First-principles data

Within HSE06, the (20-1) surface plane of Ca₂N₃Nb (C2/c, monoclinic) (outermost layer N, subsurface Ca₂NbN, from the bulk band edges) is found to have a conduction band minimum below the vacuum level of 1.8 eV.
The (110) surface plane of BeHgS₂ (I-42d, tetragonal) (outermost layer S, subsurface HgBe, from the bulk band edges) was studied in HSE06, where its conduction band minimum below the vacuum level equals 4.0 eV.
The (110) surface plane of pyrochlore yttrium hafnate (Fd-3m, cubic) (outermost layer half a plane of O, subsurface half a plane of YHf, half a plane of O and YHfO₃, from the bulk band edges) was studied in HSE06, where its conduction band minimum below the vacuum level equals 1.8 eV.
The (10-1) surface plane of Nb₂Se₉ (P-1, triclinic) (outermost layer Se, subsurface Se and Se, from the bulk band edges) was studied in r2SCAN+rVV10, where its conduction band minimum below the vacuum level equals 4.0 eV.
The (110) surface plane of FeSi₆₄ (P-43m, cubic) (outermost layer 16 Si, subsurface FeSi₁₆, from the bulk band edges) was studied in r2SCAN, where its conduction band minimum below the vacuum level equals 4.6 eV.
The (111) surface plane of BiCa₂O₄ (Fd-3m, cubic) (outermost layer half a plane of Ca, subsurface Bi, from the bulk band edges) was studied in r2SCAN, where its conduction band minimum below the vacuum level equals 3.2 eV.
Within HSE06, the (001) surface of CaWO4 (P2/c) (ending in O over O, from the bulk band edges) is found to have a conduction band minimum below the vacuum level of 3.6 eV.
The (001) surface plane of SrP₂O₆ (strontium metaphosphate) (P2₁/c, monoclinic) (outermost layer Sr, subsurface O, from the bulk band edges) was studied in HSE06, where its conduction band minimum below the vacuum level equals -0.9 eV.
Within HSE06, the (10-11) surface plane of rhombohedral lanthanum chromite (outermost layer half a plane of LaO, subsurface O, from the bulk band edges) is found to have a conduction band minimum below the vacuum level of 0.5 eV.
Within r2SCAN, the (111) surface plane of AlFeRhTi (F-43m, cubic) (outermost layer Ti, subsurface Rh, from the bulk band edges) is found to have a conduction band minimum below the vacuum level of 2.8 eV.
Within r2SCAN, the (001) surface plane of beta-GeO₈P₂Sr (outermost layer half a plane of Sr, subsurface O, from the bulk band edges) is found to have a conduction band minimum below the vacuum level of -0.8 eV.
The (01-1) surface plane of AgF₆Ti (P-1, triclinic) (outermost layer F, subsurface 2 F, from the bulk band edges) was studied in HSE06, where its conduction band minimum below the vacuum level equals 7.3 eV.
The (310) surface plane of cubic cesium germanium bromide (Pm-3m, cubic) (outermost layer half a plane of CsGeBr, subsurface 2 Br, from the bulk band edges) was studied in r2SCAN+rVV10, where its conduction band minimum below the vacuum level equals 3.5 eV.
Within HSE06, the (112) surface plane of Ag₂GeTe₄Zn (I-4, tetragonal) (outermost layer half a plane of Te, subsurface 2 Te and Ag₂ZnGe, from the bulk band edges) is found to have a conduction band minimum below the vacuum level of 4.7 eV.
The (311) surface plane of lacunar spinel AlMo₄S₈ (F-43m, cubic) (outermost layer Mo (out of AlMo), subsurface 2 S and Mo, from the bulk band edges) was studied in r2SCAN, where its conduction band minimum below the vacuum level equals 3.8 eV.
Within HSE06, the (110) surface of SrS (Pm-3m) (ending in SrS over SrS, from the bulk band edges) is found to have a conduction band minimum below the vacuum level of 1.7 eV.